DFT results

Calculations on Hf2ZrTiO8 [P-4m2] (+2.4% biaxial strain in the (001) plane) with LDA (remark: without LO-TO splitting) yield a highest-frequency Γ mode without LO–TO splitting of 671 cm⁻¹.